Calculated properties

Y (space group Fm-3m, No. 225), at a pressure of 6 GPa by PET-MAD-S 1.6 (machine-learned potential) → enthalpy relative to hcp 32.87 meV atom⁻¹
face-centered cubic Cu, at a pressure of 9 GPa by rSCAN (remark: doubtful: it includes the strain energy of another functional's geometry) → enthalpy relative to hcp -10.56 meV atom⁻¹
Ni (space group Fd-3m, No. 227), at a pressure of 4.5 GPa by SevenNet-0 (machine-learned potential) → enthalpy relative to hcp 227.1 meV atom⁻¹